## amorphous In-Ga-O with In:Ga = 2:1, O atom (of a hydroxyl; neighbours In at 2.10 Å (which has 6 O), In at 2.12 Å (6 O); H at 0.982 Å; 0.98 Å from the defect) at interstitial H (charge +1; as a hydroxyl; nearest metals In at 2.5 Å, In at 2.5 Å, In at 2.6 Å, In at 2.9 Å and Ga at 3.0 Å)
HSE06 ΔSCF on r2SCAN geometries results
remark: a learned potential made the glass; without the cell's charged background, about 0.2 eV higher per unit of positive charge
O 1s binding energy relative to the average for oxygen in the defect-free film: 0.88 eV

## adsorbed SiH3SiH2 on iPr-amd-precovered (1.3 nm⁻²) Ni/Si-terminated NiSi(111), 1.54 nm² cell, iPr-amd: N,N'-diisopropylacetamidinate
optB88-vdW//rev-vdW-DF2 results
remark: the same calculation in rev-vdW-DF2 missed its lab check on clean surfaces
energy of formation from SiH4(g) and H2(g): -1.13 eV

## amorphous Ga-Zn-O with Ga:Zn = 1:1, O atom (bonded to 2 Ga and 1 Zn; 2.75 Å from the defect) at interstitial H (charge -1; as H on metal; nearest metals Zn at 1.6 Å, Zn at 1.8 Å, Ga at 3.1 Å, Ga at 3.1 Å and Zn at 3.3 Å)
LAK on r2SCAN geometries results
remark: such values missed their lab check; a learned potential made the glass; usually not the lowest form at this charge
¹⁷O quadrupolar coupling constant C_Q: 4.64 MHz

## baddeleyite-type hafnium oxide, Ti_Hf-Sn_Hf associate, charge -1, spin 1/2, about C1 symmetry, nucleus: O with 1 Hf at 2.01 Å, 1 Ti at 2.04 Å and 1 Sn at 2.08 Å, 2.04 Å from the atom with the most spin
DD-PBE0 on HSE06 geometries results
isotropic hyperfine parameter a for ¹⁷O: 4.57 MHz
anisotropic part b of the ¹⁷O hyperfine interaction (A∥ = a_iso + 2b): -1.58 MHz
electric quadrupole interaction constant eQV_zz/h of O-17: 1.90 MHz
net spin within the atom's Voronoi cell: 0.013 electrons